Formula; Case; Functional; Remark; Lowest principal value of the elastic dipole (positive if it expands the crystal) [eV]; Middle principal value of the elastic dipole (positive if it expands the crystal) [eV]; Highest principal value of the elastic dipole (positive if it expands the crystal) [eV]
fluorite-type cobalt disilicide; O(i) defect, in the most stable geometry along its diffusion pathway; r2SCAN; not checked against measurements; 8.0; 12.6; 17.0